Computed values

[DFT (LDA)] YAu2In (10-10) [P6_3/mmc, #194], 12.2 Å film: WF = 3.75 eV
[DFT (r2SCAN)] SrPtGe3 (1 0 0) [I4mm, #107], 9.0 Å film: surface energy per unit area = 0.78 J/m2